Task: estimate the r²SCAN result for Ca2Zn (No. 139).
Answer: states at the Fermi level per eV per atom of its element (Ca 3d) 0.77 and states at the Fermi level per eV per atom of its element (Zn 3d) 0.008

Task: estimate the r2SCAN+rVV10 result for Cs2Li4BiSb (No. 25).
Answer: electron mass (along b) 0.21 m_e, electron mass (along c) 0.23 m_e and electron mass (along a) 0.32 m_e

Experimentally, Al4CO4 (orthorhombic) has a refractive index of 2.01 (at 589 nm, greatest principal value).
Task: estimate the r2SCAN shifted to the HSE06 gap result for aluminium tetraoxycarbide (No. 36).
Answer: refractive index at long wavelengths 1.75, electronic permittivity 3.06, refractive index at 589 nm 1.77, birefringence at long wavelengths 0.019, birefringence at 589 nm 0.020 and Abbe number 42

Task: estimate the r²SCAN result for La2NiAgZn (No. 11).
Answer: shear modulus 12.5 GPa, Young's modulus 34.7 GPa, Poisson ratio 0.39, density 7.19 g/cm³, hydrostatic bulk modulus 52.3 GPa and universal anisotropy index 1.2

Q: What does r²SCAN give for La2Pt4AgSn3 (P-4m2)?
A: The mean Bader charge (La) is 1.69 e, the mean Bader charge (Pt) is -1.20 e, the mean Bader charge (Ag) is -0.09 e and the mean Bader charge (Sn) is 0.50 e.

Q: What does HSE give for Ba3In2As4 (No. 15)?
A: The calculated band gap is 1.39 eV.

Q: What does r²SCAN give for Ba5Sr4 (No. 139)?
A: The density is 3.07 g/cm³.

Task: estimate the r2SCAN+U result for Li5Mn6O12 (No. 1).
Answer: nearest neighbours (Mn–O) 1.88 Å and nearest neighbours (Li–O) 1.98 Å

Q: What does r²SCAN give for Rh2PdInB (P4/mmm)?
A: The reflectance (450 nm) is 58 %, the reflectance (550 nm) is 53 %, the reflectance (633 nm) is 56 % and the reflectance (650 nm) is 57 %.

Q: What does r2SCAN shifted to the HSE06 gap with spin–orbit coupling give for Cs2BiWO4(PO4) (Ibca)?
A: The onset of direct absorption at 1 per μm is 4.82 eV, the calculated onset above band gap is 0.11 eV, the onset of direct absorption at 10 per μm is 4.88 eV, the direct absorption at 589 nm is 0.00 per μm and the efficiency of an ideal solar cell 0.5 μm thick by direct absorption is 0.0 %.

Q: What does r²SCAN give for CrFeCo14 (P4/mmm)?
A: The formation energy is 0.06 eV per atom.

Q: What does r²SCAN give for ZrFeBC (No. 129)?
A: The resistivity times mean free path along worst axis is 44.9 ×10⁻¹⁶ Ω m².

Q: What does r2SCAN shifted to the HSE06 gap give for CsRb2Ga9 (I-4m2)?
A: The calculated onset above band gap is 0.26 eV, the onset of direct absorption at 10 per μm is 0.85 eV, the direct absorption at 589 nm is 56 per μm and the efficiency of an ideal solar cell 0.5 μm thick by direct absorption is 11.9 %.

Task: estimate the r²SCAN result for RhAu4Zn5 (No. 123).
Answer: formation energy -0.28 eV per atom

Q: What does r²SCAN give for Fr2MgFe(CN)6 (No. 225)?
A: The mean Bader basin volume (Fr) is 42.8 Å³, the mean Bader basin volume (Mg) is 4.8 Å³, the mean Bader basin volume (Fe) is 7.8 Å³, the mean Bader basin volume (C) is 10.1 Å³ and the mean Bader basin volume (N) is 20.5 Å³.

Task: estimate the r²SCAN result for ordered HfGa0.5Al0.5 (No. 11).
Answer: formation energy -0.50 eV per atom

Q: What does r²SCAN give for Pd3InSn2 (No. 11)?
A: The formation energy is -0.45 eV per atom.

Q: What does r²SCAN give for InAl2N3 (No. 36)?
A: The r2SCAN gap without the coupling is 2.75 eV.

Task: estimate the r²SCAN result for Zr4CuZn (I422).
Answer: interband ε2 (3 eV) 14 and interband ε2 (5 eV) 7.5

Task: estimate the r2SCAN+rVV10 result for C15H10O3 (No. 9).
Answer: mean Bader basin volume (C) 10.2 Å³, mean Bader basin volume (H) 5.9 Å³ and mean Bader basin volume (O) 15.9 Å³

Task: estimate the r²SCAN result for TbNi12B6 (No. 166).
Answer: interband ε2 (0.5 eV) 89, interband ε2 (0.75 eV) 59, interband ε2 (1 eV) 37, interband ε2 (1.25 eV) 29, interband ε2 (1.5 eV) 24 and interband ε2 (2 eV) 16

Q: What does r2SCAN+rVV10 give for Nb3TeBr3Cl4 (No. 156)?
A: The mean electron effective mass is 2.90 electron masses.

Task: estimate the HSE result for NpTeO6 (No. 148).
Answer: calculated least direct gap 2.92 eV

Task: estimate the r²SCAN result for Pt5Au3 (No. 47).
Answer: states at the Fermi level 0.97 per eV per atom